Compound; Space group; Method; Theoretical direct gap Eg^dir [eV]
orthorhombic NbTlO3; No. 46; HSE06 hybrid DFT; 2.48
orthorhombic LiOH·2H2O; No. 43; HSE06 hybrid DFT; 6.63